Calculated properties

β-Si3N4(0001) with 6.0 NH2 and 6.0 NH per nm², etch step (*N)2(*NH)Si(OH) + HF(g) → (*N)(*NH)SiF(OH) + *NH (HF breaking the Si-N back bond (to *N)), 1.50 nm² cell
functional: r²SCAN+rVV10
remark: not checked against measurements
adsorption energy E_ads before reaction (negative = exothermic): -0.73 eV
energy of the product state with respect to the non-interacting reactants: 0.02 eV
energy of reaction from isolated reactants to product at the most favorable site sampled: -0.16 eV

α-cristobalite SiO2(101) surface with a single-silanol density of 4.9 nm⁻², reaction Hf-O-H* + Hf(NMe2)4 → Hf-O-Hf(NMe2)3* + HNMe2 (next cycle's ligand exchange; following O-H* + HfCl4 → O-HfCl3* + HCl and then O-HfCl3* + H2O → O-HfCl2(OH)* + HCl and then O-HfCl2(OH)* + H2O → O-HfCl(OH)2* + HCl and then O-HfCl(OH)2* + H2O → O-Hf(OH)3* + HCl; the grafted Hf is bonded to one O and one OH of the surface), 1.63 nm² cell
functional: ωB97M-V//r²SCAN+rVV10
remark: not checked against measurements
E_ads before reaction (negative = bound): -2.22 eV
overall reaction energy at the best site found, separated reactants to separated products: -1.70 eV